{"formula": "Ti2ZrHf3N6", "sg": "P-1, No. 2", "case": "+1.6% equibiaxial strain in (001)", "xc": "r2SCAN+SOC", "N(E) within ~0.4 eV of E_F [states/eV per atom]": 0.370}
{"formula": "Sb", "sg": "P63/mmc, No. 194", "xc": "r2SCAN+D3(BJ)", "N(E) within ~0.4 eV of E_F [states/eV per atom]": 0.617}
{"formula": "ordered PtSe1.75Te0.25", "sg": "Cm, No. 8", "case": "-2.4% equibiaxial strain in (001)", "xc": "LDA", "N(E) within ~0.4 eV of E_F [states/eV per atom]": 0.301}
{"formula": "ordered Pd2Ge0.5Si0.5", "sg": "Pmmn, No. 59", "case": "under an applied pressure of 4 GPa", "xc": "GGA-PBE", "N(E) within ~0.4 eV of E_F [states/eV per atom]": 0.457}
{"formula": "ReSSe", "sg": "P3m1, No. 156", "xc": "vdW-DF-C09", "N(E) within ~0.4 eV of E_F [states/eV per atom]": 0.711}
{"formula": "WTaTiN3", "sg": "Pm, No. 6", "case": "under an applied pressure of 3 GPa", "xc": "r2SCAN+rVV10", "N(E) within ~0.4 eV of E_F [states/eV per atom]": 0.181}
{"formula": "Ni13Y3B2", "sg": "P6/mmm, No. 191", "case": "+1% equibiaxial strain in (0001)", "xc": "GGA-PBE", "N(E) within ~0.4 eV of E_F [states/eV per atom]": 0.798, "spin polarization around the Fermi energy [%]": -15.68, "maximum spin magnetic moment on a single atom [Bohr magnetons]": 0.235}
{"formula": "KC8", "sg": "Fddd", "xc": "rVV10", "remark": "doubtful", "N(E) within ~0.4 eV of E_F [states/eV per atom]": 0.195}